Calculated properties

r2SCAN+rVV10 with HSE06 band edges predicts that the trigonal MgAl2C2(0001)/cubic BaSnO3(100) heterojunction has a VBO (MgAl2C2 relative to BaSnO3) of 2.63 eV and a CBO (MgAl2C2 relative to BaSnO3) of 2.57 eV.
r2SCAN+rVV10 gives the orthorhombic Ag2O3(010)/cubic ZnTe(110) interface a work of separation of 2.24 J m-2, a shortest nearest-neighbour distance across the interface of 1.87 angstrom and an interface dipole potential step ΔV of 1.06 eV.
r2SCAN+rVV10 with HSE06 band edges predicts that the cubic SrF2(111)/cubic GaAs(111)B heterojunction, coincidence cell 2 has a VBO (SrF2 relative to GaAs) of -5.43 eV and a CBO (SrF2 relative to GaAs) of 2.33 eV.
r2SCAN+rVV10 with HSE06 band edges gives a cubic TiN(100) contact on cubic Na2S(110), coincidence cell 2 (remark: this method failed a lab check: a barrier's change between two metals on one substrate) a Schottky barrier Φn of 0.567 eV and a Schottky barrier Φp of 3.02 eV.
r2SCAN+rVV10 with HSE06 band edges gives the tetragonal ZnGa2Se4(100)/hexagonal InN(10-10) heterojunction a VBO (ZnGa2Se4 relative to InN) of -0.186 eV and a CBO (ZnGa2Se4 relative to InN) of 1.56 eV.
r2SCAN+rVV10 with HSE06 band edges gives the cubic SrZrO3(100)/monoclinic HfSe3(001) heterojunction a VBO (SrZrO3 relative to HfSe3) of -0.500 eV and a CBO (SrZrO3 relative to HfSe3) of 3.52 eV.
r2SCAN+rVV10 gives the monoclinic Ni3Sn4(100)/W(110) (Im-3m) interface a work of separation of 3.55 J m-2, a shortest nearest-neighbour distance across the interface of 2.40 angstrom and a work function of Ni3Sn4 minus that of W of -0.507 eV.
r2SCAN+rVV10 gives the trigonal PtSe2(0001)/monoclinic Ta2O5(110) interface, coincidence cell 2 (remark: this method failed a lab check: work of separation) a work of separation of 0.497 J m-2.
r2SCAN+rVV10 predicts that β-YF3-structured YF3(001) with a V(110) overlayer has an interlayer distance at the interface of 1.98 angstrom.
r²SCAN predicts that In on amorphous Al2O3 (remark: a learned potential made the glass; this method failed a lab check: effective work function on HfO₂) has a gate electrode EWF of 3.87 eV.
r2SCAN+rVV10 with HSE06 band edges predicts that the tetragonal GeO2(110)/tetragonal AuBr(001) heterojunction, coincidence cell 2 has a VBO (GeO2 relative to AuBr) of -3.28 eV and a CBO (GeO2 relative to AuBr) of -2.03 eV.
r2SCAN+U predicts that a (201)-oriented NiGeTeO6 surface (No. 102) (remark: may be polar) has an E_surf of 1.5 J m-2.
r2SCAN+rVV10 predicts that the hexagonal La(0001)/hexagonal WSe2(0001) interface (remark: this method failed a lab check: work of separation) has a work of separation of 1.04 J m-2.
r2SCAN with HSE06 band edges gives SbZr on amorphous HfO2 (remark: a learned potential made the glass; doubtful) a Schottky barrier Φp of 4.17 eV.
r2SCAN+rVV10 with HSE06 band edges gives I4/mmm ZrAl3(001) on P-4m2 AlInP2(001) [zincblende (100)] (remark: this method failed a lab check: a barrier's change between two metals on one substrate) a Schottky barrier Φn of 1.35 eV and a Schottky barrier Φp of 0.840 eV.
r2SCAN+rVV10 predicts that the cubic Cu(111)/hexagonal Sr3GaN3(0001) interface has a shortest nearest-neighbour distance across the interface of 2.10 angstrom and an interface dipole potential step ΔV of 2.49 eV.